Calculated properties

## am-In2O3, In atom (with a share of the trapped electrons; neighbours O at 2.21, 2.22, 2.24, 2.29 and 2.49 Å; nearest metal In at 2.99 Å; 1.98 Å from the defect) at an O vacancy with one H 2.5 Å away (charge -1; as H on metal; the missing O was bonded to 3 In; the metals nearest to the vacant site are In at 1.7 Å, In at 2.0 Å, In at 2.5 Å, In at 3.3 Å and In at 4.0 Å)
HSE06 ΔSCF on r2SCAN geometries results
remark: not checked against measurements; a learned potential made the glass; it may ionize in a larger cell; metals trap two of the electrons, and in HSE06 such forms are almost never as stable as charge +1; without the cell's charged background, about 0.2 eV higher per unit of positive charge
indium 3d core-level binding energy minus its mean value in the film without defects: -0.16 eV

## pristine Ru(0001), band of the bend of CH bonded to two C, Pt and Ru (the 7th highest in wavenumber of 8 such; 2 modes per cell) at the reacting site after the step Pt(MeCp)Me3 → C9H15Pt* + H* (Pt(MeCp)Me3 dissociates at a C-H bond of the ring's methyl), slab model with a cell area of 1.0 nm²
GGA-PBEsol results
remark: such values missed their lab check in r2SCAN+rVV10; the product may have lower forms
intensity-weighted centroid of the harmonic frequencies: 726 cm-1

## product complex of the gas-phase protolysis Ru(acac)2(CO)2 + HI → Ru(acac)I(CO)2 + Hacac, singlet; Hacac: acetylacetone (enol), acac: acetylacetonate
ωB97X-D3(BJ) results
distance between the Ru and O atoms whose bond is broken in the reaction: 2.15 Å
MBO of the Ru–O bond that breaks in the reaction: 0.20
distance between the H and I atoms whose bond is broken in the reaction: 4.20 Å
MBO of the H–I bond that breaks in the reaction: 0.00
distance between the Ru and I atoms that become bonded in the reaction: 2.65 Å
Mayer bond order (MBO) of the Ru–I bond created during the reaction: 1.00

## bare Cu(100), ordered monolayer of the phosphonic acid C11H23O3P (R-PO(OH)2 → RPO3H* + ½ H2, R = undec-10-enyl), 3.94 molecules per nm², 1 per cell
rev-vdW-DF2 results
number of gauche defects in the tails: 0 per cell
mean molecule–substrate bond count: 3 per molecule
average O(molecule)–Cu(surface) bond distance: 2.12 Å

## amorphous SiOₓ with x = 1.75 (modelled as Si40O70), one triplet O2 molecule, at one cell's bottleneck, in a ring of 7 Si and 7 O atoms, centred 1.99 Å from the nearest atom of the undisturbed glass, closest contact O to O 2.49 Å, at the transition state
r2SCAN+rVV10 results
remark: the glass is a bond-switching model; the search can miss sites where the gas takes an electron or reacts
sum of the net Bader charges of the molecule's atoms: -0.04 e
guest-to-free-molecule spin moment ratio: 0.99
length of the intramolecular bond (r_intra): 1.227 Å
maximum atomic displacement of the glass: 0.59 Å
glass strain energy: 0.45 eV

## gas-phase dissociative ionization e⁻ + CoCp(thf) → CoCp⁺ + THF + 2 e⁻, thf: tetrahydrofuran
PBE0-D3(BJ)//ωB97X-D3(BJ) results
remark: not checked against measurements
0 K thermochemical threshold energy: 7.68 eV

## CO on the AlN(0001) surface with 3/4 ML OH and 1/4 ML H2O on the top Al atoms, coverage 1.00 × 10¹⁴ cm⁻², molecular state
r2SCAN+rVV10 results
remark: not checked against measurements; the slab has an unscreened polarization field; the surface is metastable, as it has a lower form
adsorption energy (negative if bound): -0.17 eV

## clean iridium (111) surface, ordered monolayer of the thiol C7H8S (R-SH → RS* + ½ H2, R = benzyl), grafting density 3.93 molecules/nm², 2 per simulation cell
rev-vdW-DF2 results
remark: not checked against measurements; a thicker slab probably binds a little more strongly
energy change per molecule on reaction of the gas with the uncoated surface (negative if energy is released): -2.16 eV
reaction energy per unit area relative to the uncoated surface and gas-phase molecules (negative = favorable): -8.5 eV/nm²

## acid hydrolysis of the In–Sb bond in the InSb cluster model InCl2(H2O)-SbH2 by aqueous H3O⁺, microsolvated by 3 additional H2O, c(etchant) = 1 mol/L, bond hydrolysis
LC-ωPBE-D3(BJ)/SMD//B3LYP-D4 results
remark: this method missed its lab check; the metal has fewer neighbors than in many solids, so may react far more easily than its film; the metal may hold too few waters; ωB97M-V's barriers on metals are below measured ones
log10 of the Eyring rate constant per bond (s⁻¹) at 25 °C and 1 M etchant: -2.5

## sphalerite (zinc monosulfide), vacancy–silver defect pair (V_Zn–Ag_Zn), charge -1, atom: Ag with 4 S at 2.46 to 3.08 Å, part of the defect
HSE06 ΔSCF on r2SCAN geometries results
remark: such values missed their lab check, which had only other elements
Ag 3d core-level shift with respect to Ag_Zn in the -1 charge state: 0.48 eV

## In-Zn-O in the amorphous phase (In:Zn at. ratio 1:5), Zn atom (bonded to 5 O at 2.05 to 2.19 Å), sample 4, generated by quenching, no defect introduced
LAK on r2SCAN geometries results
remark: such values missed their lab check; a learned potential made the glass
⁶⁷Zn quadrupole coupling C_Q (eQV_zz/h): 9.1 MHz

## In-Ga-O in the amorphous phase (In:Ga at. ratio 3:1), O atom (neighbours In at 2.09 Å (which has 5 O), In at 2.14 Å (6 O), In at 2.20 Å (6 O), In at 2.31 Å (6 O)), sample 8, generated by quenching, no defect introduced
r²SCAN results
remark: not checked against measurements; a learned potential made the glass
O 1s BE shift (initial state only) vs. mean O BE of the defect-free film: 0.16 eV

## non-crystalline In–Ga–Zn oxide with [In]:[Ga]:[Zn] = 5:1:6, O atom (bonded to 1 In and 3 Zn; 2.59 Å from the defect) at an O vacancy holding one H (charge -1; as H on metal; the missing O was bonded to 1 In, 1 Ga and 2 Zn; nearest metals Ga at 1.5 Å, Zn at 1.9 Å, In at 2.0 Å, Zn at 2.7 Å and Zn at 2.8 Å)
HSE06 on r2SCAN geometries results
remark: such values missed their lab check; a learned potential made the glass; it may ionize in a larger cell; metals trap two of the electrons, and in HSE06 such forms are almost never as stable as charge +1
¹⁷O quadrupole coupling constant (C_Q): 3.54 MHz

## 4-atom Ta nanocluster on a bare rutile TiO2(110) support, most stable structure that is 3D or stands on the surface
r2SCAN+rVV10 results
remark: depends on the slab's thickness
closest Ta···Ta contact within the cluster: 2.56 Å
minimum distance to surface O atoms: 2.06 Å
total Bader charge of the cluster: 2.70 e
net spin magnetization of the cluster by Hirshfeld partitioning: 2.1 μ_B
adhesion energy relative to the free cluster frozen in its supported geometry (positive = bound): 9.65 eV

## HfZrO4 (Pc), C on O's site, on the O site with 2 Hf + 2 Zr neighbours at a mean 2.19 Å, net spin 0 μB at charge +2 and 1 μB at charge +1, in a metastable form at charge +1
r²SCAN results
remark: it has rearranged away from the named sites; one charge is never the lowest (negative U); the host also self-traps holes; such energies were too low in their lab check
vertical PL energy, valence band hole captured by the defect at q = +1: 2.56 eV

## an adatom of Ni on free-standing monolayer MoS2 (2H) under 2% biaxial compression
r2SCAN+rVV10+SOC results
remark: such values missed their lab check
donor level (1+/0) above E_v: -0.05 eV
donor level (1+/0) below E_c: 1.97 eV
absolute (+1/0) transition level (vacuum level = 0): -6.08 eV
acceptor level (0/1-) above E_v: 2.22 eV
acceptor level (0/1-) below E_c: -0.30 eV
absolute (0/-1) transition level (vacuum level = 0): -3.81 eV

## amorphous In-Ga-Zn oxide (In:Ga:Zn = 1:4:1), O atom (of a hydroxyl; neighbours Zn at 2.01 Å (which has 4 O), In at 2.27 Å (5 O), In at 2.62 Å (7 O); H at 0.970 Å; 0.97 Å from the defect) at interstitial H (charge +1; as a hydroxyl; nearest metals Zn at 2.4 Å, In at 2.7 Å, In at 2.8 Å, Zn at 2.9 Å and Ga at 3.2 Å), 1 eV broadening, energy scale calibrated to ZnO's measured peak
LAK with a full core hole on r2SCAN geometries results
remark: not checked against measurements; a learned potential made the glass
σ_peak (O K-edge absorption, 1st of 2 peaks): 1.69 Mb
oxygen K-edge photoabsorption cross section at peak 2 of 2: 0.70 Mb

## SiH(NMe2)3 adsorbed on bare TiN(111), ending in Ti, coverage 1.08 per nm², intact
r2SCAN+rVV10 results
remark: the slab's magnetism is unchecked; the slab's magnetism is probably much exaggerated; at best metastable, as a reacted form is lower in r2SCAN+rVV10
minimum N-Ti distance between adsorbate N and surface Ti: 2.24 Å
maximum adsorption-induced Si–N bond length change: 0.172 Å
maximum adsorption-induced Si–H bond length change: 0.050 Å
maximum adsorption-induced C–N bond length change: 0.032 Å

## bare p(2x2) Ge(100) slab with buckled Ge–Ge dimers, band of the antisymmetric C-H stretch of CH3 bonded to C (7 modes per cell) at the reacting site after the step Hf(NEtMe)4 → Hf(NEtMe)3* + NEtMe*, slab model with a cell area of 1.3 nm²
GGA-PBEsol results
remark: not checked against measurements; another conformer than in r2SCAN+rVV10; the product may have lower forms
infrared band strength per cell for out-of-plane polarisation: 11 km/mol

## decomposition of SiHI3* into SiHI2* and I* over Si/Ti-terminated TiSi2(131) in the C54 phase (lattice constants ordered a < b < c)
optB88-vdW//rev-vdW-DF2 results
remark: the same calculation in rev-vdW-DF2 missed its lab check; it probably has a faster way to split; further bonds break past the saddle
transition-state energy relative to the adsorbed reactant: 0.04 eV
E_a,app (from the gas-phase reactant): -2.94 eV

## 2H-molybdenum(IV) telluride (No. 194), gallium incorporated on the molybdenum sublattice
r2SCAN+rVV10 results
shortest Ga–Te bond length, q = -2: 2.74 Å
magnitude of the Ga displacement from its lattice site for defect charge -2: 0.12 Å

## In-Zn-O in the amorphous phase (In:Zn at. ratio 2:1), O atom (bonded to 2 In and 2 Zn; 2.68 Å from the defect) at interstitial H (charge +1; as a hydroxyl; nearest metals Zn at 2.4 Å, In at 2.5 Å, In at 2.6 Å, In at 2.7 Å and Zn at 2.8 Å)
r²SCAN results
remark: not checked against measurements; a learned potential made the glass; without the cell's charged background, about 0.2 eV higher per unit of positive charge; with the core hole its sign may differ
O 1s BE shift (initial state only) vs. mean O BE of the defect-free film: -0.48 eV
change in the atom's initial-state O 1s binding energy on introducing the defect: 0.21 eV

## the second intermediate in the aqueous cleavage of the Ge-Si bond of Ge(OH)3-SiH3 (a cluster model of SiGe) by NH2O⁻, 3 further explicit waters, etchant at 1 mol/L, associative path; at this point: with the bond broken and a new group on the center
ωB97M-V/SMD//B3LYP-D4 results
intrinsic atomic orbital (IAO) charge on the Ge center: 1.76 e
partial charge on the leaving silicon from intrinsic atomic orbital analysis: -0.27 e

## magnesium monoxide (MgO), manganese hopping between interstitial positions, path: the lowest for long-range travel, charge +2
HSE results
remark: a rival form or path lies close; not checked against measurements
migration volume (positive if pressure raises the barrier): 0.3 Å^3

## hydroxylated (0001) surface of α-Al2O3 at a bridging OH coverage of 15.3 nm⁻², band of the O-H stretch of weakly hydrogen-bonded OH bonded to two Al (the highest in wavenumber of 3 such; 2 modes per cell) at the reacting site after the step Ru(dmbd)(CO)3 → Ru(dmbd)(CO)2* + CO (dmbd = 2,3-dimethylbutadiene), slab model with a cell area of 1.4 nm²
r2SCAN+rVV10 results
remark: such values missed their lab check in r2SCAN+rVV10; the product may have lower forms
intensity-weighted centroid of the harmonic frequencies: 3861 cm-1
harmonic frequency of the deuterated isotopologue (D replacing H): 2810 cm-1

## rutile GeO2 (P42/mnm), Al on Ge's site next to Si on Ge's site, in its lowest form at each charge
HSEsol results
remark: its two charges lie on unlike sites or axes; not checked against measurements
acceptor level (0/1-) above E_v: 0.30 eV
linear pressure coefficient of ε(0/-1) − E_VBM: -4 meV/GPa
shift per unit pressure of the (0/-1) trap depth measured from the conduction band edge, E_C − E_T: 56 meV/GPa

## Ga-Zn-O in the amorphous phase (Ga:Zn at. ratio 1:1), O atom (bonded to 4 Zn; 2.95 Å from the defect) at an O vacancy (charge 0; the missing O was bonded to 2 Ga and 2 Zn; nearest metals Ga at 1.2 Å, Ga at 1.6 Å, Zn at 2.4 Å, Zn at 2.4 Å and Zn at 3.4 Å)
r²SCAN results
remark: such values missed their lab check; a learned potential made the glass
¹⁷O quadrupole coupling constant (C_Q): 2.67 MHz
η (EFG): 0.88

## bare Ag(111), ordered monolayer of the alkyne C6H10 (R-C≡CH → RCC* + ½ H2, R = butyl), 5.56 molecules per nm², 2 per cell
r2SCAN+rVV10 on rev-vdW-DF2 geometries results
remark: this kind of calculation missed its lab check; such changes were mostly too negative
work function shift ΔΦ on coating: -1.75 eV

## Mo segregated to the coincidence interface between W(001) and TiN(001), Γ = 1/0.80 atoms/nm², 8:9 interface supercell, twisted by 45°, TiN lattice strained -0.2% and -0.2%
r²SCAN results
remark: not checked against measurements; an idealized interface, with no sites tried inside the TiN
solute segregation energy to the free TiN fracture surface relative to a substitutional site in bulk W (negative if bound): 4.09 eV

## thermal ALD of RuSi on Ru/Si-terminated CsCl-type RuSi(110) from Ru(C6H6)(chd), then SiH3N(CH3)2, doses: 10 Pa for 2 s then 100 Pa for 10 s, with 5 s purges, chd: 1,3-cyclohexadiene
a mean-field microkinetic model on r2SCAN+rVV10//rev-vdW-DF2 (worse than guessing on published processes) results
remark: this model missed its lab check; growth from the precursor alone may be false; the model has no sink for the precursor's carbon, so any that stays limits growth; no growth of RuSi, with solid SiC favoured; that may be false, as this functional puts deposition too far uphill
net growth per cycle (GPC) of Ru at 200 °C: 0.00 atoms/nm²
net growth per cycle (GPC) of Si at 200 °C: 0.00 atoms/nm²

## platinum monosilicide (PtSi) (No. 62), (101) surface plane, MnP-type, lattice axes b < a < c, slab thickness 16.3 Å, relaxed 1×1, cut between layers separated by 0.78 Å, Si outermost on each side, Pt lying 2.22 Å under the outermost atom
r²SCAN results
remark: in r2SCAN the structure is unstable, or nearly so, even before it's strained
outward displacement from the ideal bulk position: -0.03 Å
in-plane displacement from the bulk position: 0.01 Å
QTAIM atomic charge: -1.24 e
shortest Pt-Si interatomic distance: 2.409 Å

## amorphous HfO2 with a surface fluorine density of 6.7 nm⁻², surface Hf atom (bonded to 3 O and 3 F, and to Cl of the adsorbate; 2.7 Å below the adsorbate-free surface's top heavy atom) beside intact adsorbed AlCl3, surface concentration Γ = 0.84 nm⁻²
r2SCAN on r2SCAN+rVV10 geometries results
remark: one small patch, and a learned potential made the glass; the surface is metastable, as it has a lower form
ground-state partial charge on Hf from Bader analysis: 2.67 e
Bader charge on Hf in the core-hole state, including the charge of the hole: 2.83 e